Computed values

compound & space group & case & theory & remark & result \\
\hline
lone Pd adatom on a suspended 1H-MoS2 sheet, one layer thick, with a 21.8° tilt boundary of pentagons and heptagons with S-S bonds & - & - & HSE06+rVV10 on r2SCAN+rVV10 geometries & the same calculation in r2SCAN+rVV10 missed its lab check & E_ads at the most favorable site, referenced to the isolated atom, positive for binding 4.05 eV; energy of the transition state for crossing the sheet, with the free atom as zero -2.61 eV; energy at the global minimum site vs. adatom on the pristine sheet -1.90 eV; transition-state energy for passing through the sheet, relative to an adatom on the pristine sheet -0.46 eV \\
Cu & Fm-3m, no. 225 & Al_Cu–Cl_Cu defect pair, 108-site supercell & RPBE on rescaled r2SCAN geometries & the same calculation in r2SCAN missed its lab check on indium's pairs in Cu and Ag & binding energy (most stable structure identified, positive for attraction and negative for repulsion) 0.024 eV \\
Ir & Fm-3m, no. 225 & Ti-O complex (substitutional Ti and off-center substitutional O on two Ir sites), 108-site supercell & RPBE on rescaled r2SCAN geometries & the same calculation in r2SCAN missed its lab check on indium's pairs in Cu and Ag; may include binding to the vacancy beside O; the interaction reaches far, so further shells and periodic images may matter & binding energy (most stable structure identified, positive for attraction and negative for repulsion) 0.778 eV \\
Al & Fm-3m, no. 225 & interstitial O paired with Ru substituting for Al, 108-site supercell & r2SCAN & not checked against measurements; may not be converged with the k-mesh & binding energy (most stable structure identified, positive for attraction and negative for repulsion) 0.066 eV \\
one Sb adatom on free-standing monolayer 1T-PtSe2 with one Pt vacancy & - & - & HSE06+rVV10 on r2SCAN+rVV10 geometries & the same calculation in r2SCAN+rVV10 missed its lab check; a much deeper state that heals the lattice may be missing; a lower state that displaces an atom of the sheet isn't counted & E_ads at the most favorable site, referenced to the isolated atom, positive for binding 4.05 eV; energy at the global minimum site vs. adatom on the pristine sheet -2.83 eV \\
one Ru atom on free-standing single-layer 1H-MoS2 with a lone substitutional Re on one Mo position & - & - & rev-vdW-DF2 on r2SCAN+rVV10 geometries & the same calculation in r2SCAN+rVV10 missed its lab check & E_ads at the most favorable site, referenced to the isolated atom, positive for binding 4.11 eV; energy of the transition state for crossing the sheet, with the free atom as zero -1.09 eV; energy at the global minimum site vs. adatom on the pristine sheet -0.91 eV; transition-state energy for passing through the sheet, relative to an adatom on the pristine sheet 2.10 eV \\
lone Ag atom on a free-standing graphene membrane with a 21.8° tilt grain boundary consisting of pentagons and heptagons & - & - & r2SCAN+rVV10 & this method missed its lab check & E_ads at the most favorable site, referenced to the isolated atom, positive for binding 0.36 eV; energy of the transition state for crossing the sheet, with the free atom as zero 7.34 eV; most favourable site energy per Ag atom relative to bulk Ag 2.80 eV; saddle-point energy for Ag permeation through the sheet, relative to bulk Ag 10.50 eV; energy at the global minimum site vs. adatom on the pristine sheet -0.09 eV; transition-state energy for passing through the sheet, relative to an adatom on the pristine sheet 7.61 eV \\
single Re atom on suspended h-BN monolayer with a tetravacancy centred on one N whose 6 edge atoms are substituted by O & - & - & r2SCAN+rVV10 & this method missed its lab check; a second code binds it more weakly & E_ads at the most favorable site, referenced to the isolated atom, positive for binding 0.32 eV; energy of the transition state for crossing the sheet, with the free atom as zero 1.07 eV \\